Calculations on a neutral vacancy on the Ge sublattice (V(Ge)) (site 5 of 11) in PbGe11 (P3m1) (48-atom cell, Ge-rich) with r²SCAN yield an energy of formation of 2.43 eV.
Calculations on an isolated sheet of Sb2S3 (C2/m) (2 layers) with PBE+D3(BJ) yield a conduction band minimum below the vacuum level of 4.81 eV.
Calculations on a neutral vacancy on the Ge sublattice (V(Ge)) (site 2 of 4) in Ge4Si (C2/m) (30-atom cell) with PBE yield an average displacement of first-nearest-neighbor atoms away from the defect site of -0.397 Å and a maximum host-atom displacement Δr_max of 0.478 Å.
Calculations on a Cl substitutional on S (Cl(S)) in Li2S (Immm) (under +3.6% of biaxial strain in the (110) plane, 1 in 16) with PBE+D3(BJ) (remark: doubtful) yield a total spin magnetic moment of the cell of 0.000 μ_B and a maximum local spin moment of 0.000 μ_B.